DFT results

PBEsol+SOC + Landauer transport predicts that the N-terminated rock-salt TaN(111) / Al-terminated θ-CuAl2(110) junction (bottom layer named first, 7:3 surface-cell coincidence, residual strain ≤ 1.6%, close-packed rows at 17° to those of the preceding crystal) (remark: the same calculation in r2SCAN missed its lab check on sharp joins of pure metals; an idealized interface; may not be converged) has a specific resistance of 4.80 fΩ m², a mean electron reflection probability (incident from the lower TaN) of 88.7 %, a mean electron reflection probability (incident from the upper CuAl2) of 80.6 % and a Landauer conductance per area of 0.1764 ×10¹⁵ S/m².
r²SCAN + Landauer transport gives the Ta-terminated rock-salt TaN(111) / bcc W(110) junction (bottom layer named first, 5:6 surface-cell coincidence, residual strain ≤ 1%, close-packed rows at 19° to those of the preceding crystal) (remark: this method missed its lab check on sharp joins of pure metals; an idealized interface) a specific resistance of 1.81 fΩ m², a mean electron reflection probability (incident from the lower TaN) of 78.0 %, a mean electron reflection probability (incident from the upper W) of 55.7 % and a Landauer conductance per area of 0.3691 ×10¹⁵ S/m².
PBEsol + Landauer transport gives the Σ85 (760)[001] symmetric tilt grain boundary in fcc Ir (remark: the same calculation in r2SCAN missed its lab check; a lower structure may exist; the boundary changed form in its last relaxation) a specific resistance of 0.164 fΩ m², a mean electron reflection probability of 25.0 % and a Landauer conductance per area of 1.523 ×10¹⁵ S/m².
PBEsol + Landauer transport predicts that the Σ13 (431)[-111] symmetric tilt grain boundary in bcc W (remark: the same calculation in r2SCAN missed its lab check) has a specific resistance of 1.32 fΩ m², a mean electron reflection probability of 54.4 % and a Landauer conductance per area of 0.4134 ×10¹⁵ S/m².
r²SCAN + Landauer transport predicts that the Σ21 (541)[-111] symmetric tilt grain boundary in bcc Mo (remark: this method missed its lab check; may not be converged) has a specific resistance of 0.731 fΩ m², a mean electron reflection probability of 46.2 % and a Landauer conductance per area of 0.6324 ×10¹⁵ S/m².
LAK + Landauer transport gives the Σ65 (810)[001] symmetric tilt grain boundary in fcc Al (remark: the same calculation in r2SCAN missed its lab check) a specific resistance of 0.251 fΩ m², a mean electron reflection probability of 26.4 % and a Landauer conductance per area of 1.051 ×10¹⁵ S/m².
PBEsol + Landauer transport gives the B20 CoSi(001) / 7.8 C atoms per nm² / B20 CoSi(001) junction (listed from the bottom up, close-packed rows parallel) (remark: the same calculation in r2SCAN missed its lab check on sharp joins of pure metals; an idealized interface; sensitive to the cell, as the crystal has few channels; its magnetic state is unsure; a lower structure may exist) a specific resistance of 42.3 fΩ m², a mean electron reflection probability of 76.0 % and a Landauer conductance per area of 0.01798 ×10¹⁵ S/m².
r²SCAN + Landauer transport gives the Σ21 (541)[-111] symmetric tilt grain boundary in bcc Ta (remark: this method missed its lab check) a specific resistance of 0.575 fΩ m², a mean electron reflection probability of 49.7 % and a Landauer conductance per area of 0.8637 ×10¹⁵ S/m².